Calculated properties

Calculations on a (11-20) slab of GeSnSSe (R3m) (film 6.0 angstroms in thickness) with DFT-PBEsol yield an E_surf of 0.41 J/m².

Calculations on a (100) slab of CaMnFeAs2 (I-4m2) (film 3.8 angstroms in thickness) with DFT-PBEsol yield an E_surf of 1.20 J/m².

Calculations on the (100) surface of Ga3SbS4 (I4/mmm) (8.2 Å film) with DFT (LDA) (remark: doubtful: it includes the strain energy of another functional's geometry) yield an E_surf of 0.31 J/m².

With DFT (r2SCAN), we obtain for a (010) slab of FeNiB2 (Pmc2_1) (film 3.9 angstroms in thickness) (remark: doubtful: it includes the strain energy of another functional's geometry) an E_surf of 2.30 J/m².

With vdW-DF, we obtain for a (001) slab of rutile (TiO2) (film 7.4 angstroms in thickness) (remark: doubtful: it includes the strain energy of another functional's geometry) an E_surf of 1.72 J/m². Experimentally, TiO2 (rutile, P42/mnm) has a mean surface energy of 2.2 J/m² (calorimetry).

Calculations on the (10-10) surface of δ-AuSn (P63/mmc) (7.6 Å film) with MACE-MPA-0 (machine-learned potential) yield an E_surf of 0.48 J/m².

With DFT-PBEsol, we obtain for a (100) slab of HfTi3 (Imm2) (film 4.5 angstroms in thickness) an E_surf of 2.00 J/m².

Calculations on a (100) slab of In5P2As2Sb (Imm2) (film 6.6 angstroms in thickness) with MACE-MPA-0+D3(BJ) (machine-learned potential) yield an E_surf of 0.67 J/m².

Calculations on a (110) slab of B2 IrAl (Pm-3m) (film 8.4 angstroms in thickness) with MACE-MPA-0 (machine-learned potential) yield an E_surf of 1.90 J/m².

Calculations on a (101) slab of Ni3Zn2Al (P4/mmm) (film 5.3 angstroms in thickness) with MACE-MPA-0 (machine-learned potential) yield an E_surf of 1.84 J/m².

With DFT-PBE, we obtain for a (001) slab of rock salt InN (Fm-3m) (film 20.9 angstroms in thickness) (remark: doubtful: it includes the strain energy of another functional's geometry) an E_surf of 0.66 J/m².

Calculations on a (100) slab of RuIr (C2/m) (film 17.5 angstroms in thickness) with PET-MAD-S 1.6 (machine-learned potential) yield an E_surf of 2.48 J/m².